DFT results

formula  space group  case  method  result
gadolinium zirconate (Gd2Zr2O7)  No. 12  -  r²SCAN  constant-volume specific heat capacity at 298 K 0.358 J/(g K)
InMo3Se3  P63/m  electrons  HSE06+SOC  Seebeck coefficient at 600 K and a carrier concentration of 1e+18 cm⁻³ 2 μV/K; Seebeck coefficient at 600 K and a carrier concentration of 1e+19 cm⁻³ 1 μV/K; Seebeck coefficient at 600 K and a carrier concentration of 1e+20 cm⁻³ -7 μV/K; Seebeck coefficient at 600 K and a carrier concentration of 1e+21 cm⁻³ -27 μV/K